First-principles data

When the aqueous cleavage of the In-O bond of InCl2(H2O)-OIn(OH)2(H2O) (a cluster model of In2O3) by HF2⁻ (3 further explicit waters, etchant at 1 mol/L, a path on which the metal first binds the new group) is calculated with ωB97M-V/SMD//B3LYP-D4 (remark: this method missed its lab check; includes the metal's uptake of water; the metal may hold too few waters; forms with a further bridge, which can be much lower, were left out), the Gibbs energy of the third intermediate relative to the separated reactants (with the bond whole and a new group other than water on the metal, 25 °C) is -48.2 kJ/mol, the Gibbs energy of the fourth transition state relative to the separated reactants (In-O breaks and H transfer, 25 °C) is -44.3 kJ/mol and the Gibbs energy of the product complex relative to the separated reactants (25 °C) is -54.3 kJ/mol.

When Si-Si scission by F⁻(aq) (Si model cluster: Si(SiH₃)F₂-SiH₃) (explicit solvation by 6 further H2O, 1 mol dm⁻³ etchant, by an associative mechanism) is calculated with PBE0-D3(BJ)/SMD//B3LYP-D4 (remark: this method missed its lab check), the Gibbs energy of the third intermediate relative to the separated reactants (with the bond broken and a new group on the center, 25 °C) is 26.3 kJ/mol, the Gibbs energy of the fourth transition state relative to the separated reactants (2 H transfers, 25 °C) is 25.4 kJ/mol and the Gibbs energy of the product complex relative to the separated reactants (25 °C) is -111.2 kJ/mol.

We ran ωB97M-V/SMD//B3LYP-D4 on H₂SO₄-promoted Si–N hydrolysis of the silicon nitride model cluster Si(NHSiH₃)₂(OH)-NHSiH₃ in water (3 additional explicit water molecules, 1 M preassociated etchant, associative pathway) (remark: this method missed its lab check) and found that its Gibbs energy of the third intermediate relative to the separated reactants (adduct, 25 °C) is -6.1 kJ/mol.

When Si–N bond cleavage by F⁻ in the silicon nitride cluster model SiF₃-NHSiH₃ in aqueous solution (explicit solvation by 4 further H2O, 1 mol dm⁻³ etchant, by an associative mechanism) is calculated with ωB97M-V/C-PCM//B3LYP-D4 (remark: this method missed its lab check), the Gibbs energy of the third intermediate relative to the separated reactants (adduct, 25 °C) is -59.1 kJ/mol, the Gibbs energy of the fourth transition state relative to the separated reactants (Si-N breaks, 25 °C) is -39.8 kJ/mol and the Gibbs energy of the product complex relative to the separated reactants (25 °C) is -58.2 kJ/mol.

We ran PBE0-D3(BJ)/SMD//B3LYP-D4 on Si-N bond breaking by H2O (aqueous, Si3N4 cluster model Si(NH₂)₂(OH)-NHSiH₃) (4 additional explicit water molecules, pure water, associative mechanism) (remark: this method missed its lab check) and found that its Gibbs energy of the third intermediate relative to the separated reactants (adduct, 25 °C) is 25.2 kJ/mol, its Gibbs energy of the fourth intermediate relative to the separated reactants (adduct, 25 °C) is 13.4 kJ/mol, its Gibbs energy of the fifth transition state relative to the separated reactants (Si-N breaks, 25 °C) is 21.4 kJ/mol and its Gibbs energy of the product complex relative to the separated reactants (25 °C) is -43.8 kJ/mol.

When Si nitride Si-N scission by NH₃ (Si(NHSiH₃)₃-NH₂ cluster, aqueous phase) (explicit solvation by 3 further H2O, 1 mol dm⁻³ etchant, by an associative mechanism) is calculated with ωB97M-V/C-PCM//B3LYP-D4 (remark: this method missed its lab check), the Gibbs energy of the third intermediate relative to the separated reactants (adduct, 25 °C) is 72.7 kJ/mol, the Gibbs energy of the fourth transition state relative to the separated reactants (Si-N breaks, 25 °C) is 73.6 kJ/mol and the Gibbs energy of the product complex relative to the separated reactants (25 °C) is 10.4 kJ/mol.

We ran PBE0-D3(BJ)/SMD//B3LYP-D4 on the aqueous reaction SiF₂NH(SiH₂NH)₃ (ring cluster model of silicon nitride) + HF with Si–N cleavage at SiF₂-NH (explicit solvation by 3 further H2O, 1 mol dm⁻³ etchant, by an associative mechanism) (remark: this method missed its lab check) and found that its Gibbs energy of the third intermediate relative to the separated reactants (adduct, 25 °C) is 15.0 kJ/mol, its Gibbs energy of the fourth intermediate relative to the separated reactants (adduct, 25 °C) is 18.1 kJ/mol, its Gibbs energy of the fourth transition state relative to the separated reactants (3 H transfers, 25 °C) is 27.8 kJ/mol, its Gibbs energy of the fifth intermediate relative to the separated reactants (adduct, 25 °C) is -40.5 kJ/mol, its Gibbs energy of the fifth transition state relative to the separated reactants (Si-N breaks, 25 °C) is -7.8 kJ/mol and its Gibbs energy of the product complex relative to the separated reactants (25 °C) is -42.2 kJ/mol.

We ran r2SCAN-D4/SMD//B3LYP-D4 on the aqueous cleavage of the B-O bond of B(OH)2-OSi(OH)3 (a cluster model of borosilicate glass) by HF (1 further explicit water, etchant at 1 mol/L, associative path) (remark: this method missed its lab check) and found that its Gibbs energy of the third intermediate relative to the separated reactants (adduct, 25 °C) is 34.7 kJ/mol and its Gibbs energy of the product complex relative to the separated reactants (25 °C) is 8.1 kJ/mol.

We ran ωB97M-V/C-PCM//B3LYP-D4 on the aqueous reaction Si(NHSiH₃)₃-NH₂ + NH₂O⁻ (Si–N scission, SiN_x cluster model) (explicit solvation by 3 further H2O, 1 mol dm⁻³ etchant, by an associative mechanism) (remark: this method missed its lab check) and found that its Gibbs energy of the third intermediate relative to the separated reactants (adduct, 25 °C) is 24.6 kJ/mol and its Gibbs energy of the fourth transition state relative to the separated reactants (Si-N breaks, 25 °C) is 22.2 kJ/mol.

When H₂SO₄-promoted Si–N hydrolysis of the silicon nitride model cluster Si(NH₂)₃-N(SiH₃)₂ in water (3 additional explicit water molecules, 1 M preassociated etchant, associative pathway) is calculated with PBE0-D3(BJ)/SMD//B3LYP-D4 (remark: this method missed its lab check), the Gibbs energy of the third intermediate relative to the separated reactants (adduct, 25 °C) is -48.6 kJ/mol.

We ran r2SCAN-D4/SMD//B3LYP-D4 on Si–N bond cleavage by F⁻ in the silicon nitride cluster model SiF₃-NHSi(OH)₃ in aqueous solution (explicit solvation by 3 further H2O, 1 mol dm⁻³ etchant, by an associative mechanism) (remark: this method missed its lab check) and found that its Gibbs energy of the third intermediate relative to the separated reactants (adduct, 25 °C) is -64.6 kJ/mol, its Gibbs energy of the fourth transition state relative to the separated reactants (Si-N breaks, 25 °C) is -47.5 kJ/mol and its Gibbs energy of the product complex relative to the separated reactants (25 °C) is -64.8 kJ/mol.

When Si–O bond cleavage in SiF₃-OZr(OH)₃ (zirconium silicate cluster model) by HF in aqueous solution (explicit solvation by 3 further H2O, 1 mol dm⁻³ etchant, by an associative mechanism) is calculated with ωB97M-V/C-PCM//B3LYP-D4 (remark: this method missed its lab check; includes the metal's uptake of water; the metal may hold too few waters; forms with a further bridge, which can be much lower, were left out), the Gibbs energy of the third intermediate relative to the separated reactants (adduct, 25 °C) is -69.9 kJ/mol, the Gibbs energy of the fourth intermediate relative to the separated reactants (adduct, 25 °C) is -61.0 kJ/mol, the Gibbs energy of the fifth transition state relative to the separated reactants (Si-O breaks, 25 °C) is -42.6 kJ/mol and the Gibbs energy of the product complex relative to the separated reactants (25 °C) is -58.6 kJ/mol.

When the aqueous reaction Si(OH)₃-NH₂ + OH⁻ (Si–N scission, SiN_x cluster model) (explicit solvation by 2 further H2O, 1 mol dm⁻³ etchant, by an associative mechanism) is calculated with ωB97M-V/SMD//B3LYP-D4 (remark: this method missed its lab check), the Gibbs energy of the third intermediate relative to the separated reactants (adduct, 25 °C) is -8.2 kJ/mol, the Gibbs energy of the fourth transition state relative to the separated reactants (Si-N breaks, 25 °C) is -7.0 kJ/mol and the Gibbs energy of the product complex relative to the separated reactants (25 °C) is -62.5 kJ/mol.

We ran ωB97M-V/C-PCM//B3LYP-D4 on aqueous-phase silicon–nitrogen bond scission by two HF in silicon nitride modeled as the Si(NH₂)(OH)₂-NH₂ cluster (3 additional explicit water molecules, 1 M preassociated etchant, associative pathway) (remark: this method missed its lab check) and found that its Gibbs energy of the third intermediate relative to the separated reactants (adduct, 25 °C) is -111.4 kJ/mol, its Gibbs energy of the fourth transition state relative to the separated reactants (Si-N breaks, 25 °C) is -78.9 kJ/mol and its Gibbs energy of the product complex relative to the separated reactants (25 °C) is -117.5 kJ/mol.

We ran ωB97M-V/C-PCM//B3LYP-D4 on the reaction in which aqueous H₂O₂ retains its O–O bond while splitting the Ti–N bond of a TiF₃-NHTi(OH)₃ cluster mimicking an oxidized titanium nitride surface (3 extra explicit H2O, [etchant] = 1 M, incoming ligand coordinates to the metal first) (remark: this method missed its lab check; includes the metal's uptake of water; the metal may hold too few waters; forms with a further bridge, which can be much lower, were left out) and found that its Gibbs energy of the third intermediate relative to the separated reactants (with the bond whole and a new group other than water on the metal, 25 °C) is -113.6 kJ/mol, its Gibbs energy of the fourth transition state relative to the separated reactants (Ti-N breaks, 25 °C) is -94.7 kJ/mol and its Gibbs energy of the product complex relative to the separated reactants (25 °C) is -180.6 kJ/mol.

When Si(NH₂)₂(OH)-NHSiH₃ + NH₂OH (via O) in aqueous solution, Si-N bond cleavage (silicon nitride cluster model) (explicit solvation by 3 further H2O, 1 mol dm⁻³ etchant, by an associative mechanism) is calculated with r2SCAN-D4/SMD//B3LYP-D4 (remark: this method missed its lab check), the Gibbs energy of the third intermediate relative to the separated reactants (adduct, 25 °C) is 35.2 kJ/mol.